Calculated properties

PET-OMAD-S+D3(BJ) (machine-learned potential) run on ordered Cd0.375Zn0.625Te (R3m) finished: lowest Γ-point phonon frequency excluding acoustic modes (imaginary reported as negative) = 17.07 cm-1
PET-MAD-S 1.6+D3(BJ) (machine-learned potential) run on C6H4F4Br2As2 (P-1) finished: lowest Γ-point phonon frequency excluding acoustic modes (imaginary reported as negative) = 28.38 cm-1
GGA-PBEsol run on RbLiTeBr4Cl2 (C2) finished: lowest Γ-point phonon frequency excluding acoustic modes (imaginary reported as negative) = 29.03 cm-1
GGA-PBEsol run on Ru8Ni (I4/mmm) finished: lowest Γ-point phonon frequency excluding acoustic modes (imaginary reported as negative) = 153.6 cm-1